Within r2SCAN+D3(BJ)-ATM, half-Heusler TiPtGe (F-43m) (+1.5% uniaxial strain along [110]) (remark: without LO-TO splitting) is found to have a highest zone-center phonon frequency of 253 cm⁻¹.
orthorhombic TiW2NbSi4 (Pmm2, orthorhombic) was studied in GGA-PBEsol, where its bulk modulus equals 195 GPa.
Within HSE, tetragonal Si3Ge2Sn (I-4m2, tetragonal) (at 3 gigapascals) is found to have a calculated smallest direct gap of 0.740 eV.
cubic Mg3ZnSe4 (P-43m, cubic) was studied in rMGGAC, where its calculated band gap equals 3.55 eV.